DFT results

Within rVV10, HfTiPtSe6 in P3m1, trigonal is found to have an electronic DOS in a window of about ±0.2 eV centered on the Fermi energy of 0.239 states/eV per atom, a polycrystalline shear modulus in the Voigt-Reuss-Hill approximation of 24.00 GPa, an E_Hill of 60.13 GPa, a C11 of 117.7 GPa, a C12 of 32.07 GPa and a C13 of 18.61 GPa.
Within rVV10, 2H-tantalum disulfide (-1.5% uniaxial strain parallel to [11-20]) is found to have an electronic DOS in a window of about ±0.2 eV centered on the Fermi energy of 0.809 states/eV per atom, an E_strain of 2.312 meV per atom and a stress along the uniaxial loading direction (positive for tension) of -2.598 GPa.
CaAlF6 in Fm-3m, cubic was studied in HSEsol, where its electronic DOS in a window of about ±0.2 eV centered on the Fermi energy equals 1.168 states/eV per atom.
Sc3ZnS in Pm-3m, cubic was studied in DFT-HSE06, where its electronic DOS in a window of about ±0.2 eV centered on the Fermi energy equals 0.382 states/eV per atom, its polycrystalline shear modulus in the Voigt-Reuss-Hill approximation equals 54.33 GPa, its E_Hill equals 132.8 GPa, its C11 equals 207.1 GPa, its C12 equals 15.96 GPa and its C44 equals 36.53 GPa.